{"compound": "Th3Ru2Al4", "space_group": "#189", "system": "spin-orbit: if heavy", "method": "the bands' velocities (r2SCAN, with PBEsol's spin-orbit correction)", "plasma energy in r2SCAN, with any correction for spin-orbit coupling [eV]": 3.02}
{"compound": "Sc2SbTe", "space_group": "P63/mmc", "method": "the bands' velocities (r2SCAN, with PBEsol's spin-orbit correction)", "plasma energy in r2SCAN, with any correction for spin-orbit coupling [eV]": 3.18}
{"compound": "BiSc4Te3", "space_group": "#160", "system": "spin-orbit: if heavy", "method": "the bands' velocities (r2SCAN, with PBEsol's spin-orbit correction)", "plasma energy in r2SCAN, with any correction for spin-orbit coupling [eV]": 2.71}
{"compound": "delta-AuSn", "space_group": "P63/mmc", "method": "the bands' velocities (r2SCAN, with PBEsol's spin-orbit correction)", "plasma energy in r2SCAN, with any correction for spin-orbit coupling [eV]": 7.13}
{"compound": "D024 HfPt3", "method": "the bands' velocities (r2SCAN, with PBEsol's spin-orbit correction)", "plasma energy in r2SCAN, with any correction for spin-orbit coupling [eV]": 1.70}
{"compound": "Ca2NiRhSn2", "space_group": "#26", "method": "the bands' velocities (r2SCAN, with PBEsol's spin-orbit correction)", "plasma energy in r2SCAN, with any correction for spin-orbit coupling [eV]": 3.08}
{"compound": "Hf5NiSb3", "space_group": "P63/mcm", "method": "the bands' velocities (r2SCAN, with PBEsol's spin-orbit correction)", "plasma energy in r2SCAN, with any correction for spin-orbit coupling [eV]": 2.99}
{"compound": "Nb3Au2", "space_group": "#139", "method": "the bands' velocities (r2SCAN, with PBEsol's spin-orbit correction)", "plasma energy in r2SCAN, with any correction for spin-orbit coupling [eV]": 4.14}